| Compound | Space group | Functional | S-wave velocity of the polycrystalline material [km s⁻¹] | Debye temperature from elastic wave velocities [K] |
|---|---|---|---|---|
| monoclinic ordered Ba₀.₅Sr₀.₅Si₂ | P2/m, #10 | GGA-PBEsol | 3.137 | 359.9 |
| rhombohedral iridium ruthenium oxide Ir₃RuO₈ | R3̄, #148 | MACE-MPA-0 (machine-learned potential) | 3.284 | 504.8 |
| orthorhombic Pd-Ag-Au-Zn compound Pd₂AgAuZn | Cmcm, #63 | r²SCAN | 1.920 | 258.1 |
| monoclinic strontium lead tantalum oxide SrPbTa₂O₇ | C2, #5 | SevenNet-l3i5 (machine-learned potential) | 1.747 | 222.3 |